bare Mo(110) slab, reaction [C5H4N]* + Ru(EtCp)2 → EtCp* + [C5H4N]Ru(EtCp)* (Ru(EtCp)2 = bis(ethylcyclopentadienyl)ruthenium) at a full inhibitor layer of pyridine (bound by pyridine → C5H4N* + ½ H2; 4.6 per nm²), 1.54 nm² periodic slab, gas held at 10 Pa by transition-state theory on optB88-vdW//r²SCAN+rVV10 (remark: not checked against measurements; from a constrained structure, not a true saddle; with estimated vibrations) → log10 of the rate constant of the reaction from the adsorbed state in s⁻¹ (250 °C) -45.7
amorphous InGaZnO4 of low density (5.53 g/cm³), O atom (bonded to 2 In and 3 Zn; 3.42 Å from the defect) at an O vacancy (charge 0; the missing O was bonded to 1 In, 1 Ga and 1 Zn; nearest metals Ga at 1.5 Å, Zn at 1.7 Å, In at 2.1 Å, Ga at 2.8 Å and Ga at 3.3 Å) by r2SCAN meta-GGA (remark: not checked against measurements; a learned potential made the glass; with the core hole its sign may differ) → initial-state O 1s binding-energy shift (relative to its element's mean in the defect-free film) 0.17 eV, initial-state O 1s binding-energy shift (relative to the same atom without the defect) -0.04 eV
the reaction NH2N* → NH2* + N* on Ir(111) by r²SCAN+rVV10//rev-vdW-DF2 (remark: not checked against measurements) → reaction energy (each species adsorbed separately) -1.24 eV
wurtzite ZnO with Mg on 25% of the cation sites, with the dopants filling adjacent basal planes in turn, stress-free, Zn36Mg12O48 cell by HSE06 hybrid DFT (remark: not checked against measurements) → lattice constant a 3.257 Å, lattice constant c 5.184 Å